According to WC, MgTlInSnS4 in I222 has a theoretical band gap of 0.40 eV.
At the TASK level, Hg2STe in P3m1, No. 156 (in the unit cell of Cd2STe) shows a theoretical band gap of 0.00 eV.
At the r2SCAN meta-GGA level, CGeSi in C2/m, No. 12 shows a theoretical band gap of 0.00 eV.
According to GGA-PBEsol, wurtzite zinc monosulfide (+2% equibiaxial strain in (10-10), other strain components zero) has a theoretical band gap of 1.91 eV. As measured, unstrained ZnS (2H, P63mc) has a band gap of 3.91 eV (2 K, gap at Gamma).
At the HSE06 hybrid DFT level, InGaZnO4 in R3m (at 8 GPa) shows a theoretical band gap of 3.16 eV. Experiment gives InGaZnO4 (R-3m) at ambient pressure a band gap of 3.5 eV (single crystal).
At the rev-vdW-DF2 level, Ba4SrTe5 in R-3m, No. 166 shows a theoretical band gap of 1.58 eV.
At the GW (G₀W₀@HSE06) level, B2NP in Pmn2_1, No. 31 (+1.8% shear deformation between [100] and [010]) shows a theoretical band gap of 1.30 eV.
According to HSE06 hybrid DFT, Cs2HfCl4Br2 in C2/m, No. 12 (+3% equibiaxial strain in (100)) has a theoretical band gap of 4.96 eV.
At the RS-DDH level, Mg3BN3 in P63/mmc (+0.5% biaxial strain in the (11-20) plane) shows a theoretical band gap of 3.24 eV.
At the TPSS level, In4N3As in Pmm2 shows a theoretical band gap of 0.00 eV.
According to HSE03, TiTa3V2N6 in R32, No. 155 has a theoretical band gap of 0.00 eV.
At the HISS level, MgTaCo2 in P4/mmm, No. 123 (+1.6% equibiaxial strain in (001), other strain components zero) shows a theoretical band gap of 0.00 eV.
At the DD-r²SCANH level, Be2Mg2Se3S in Cm, No. 8 shows a theoretical band gap of 4.35 eV.
According to DD-RSH-CAM, MgCd2HgS4 in Pm, No. 6 (-2.4% [001] uniaxial strain) has a theoretical band gap of 2.67 eV.
According to HSE06 hybrid DFT, LaNiCuZn in R3m has a theoretical band gap of 0.00 eV.
At the HSE06 hybrid DFT level, Sc3InGa2N6 in Pmmm (on the lattice of Sc3InAl2N6) shows a theoretical band gap of 1.55 eV.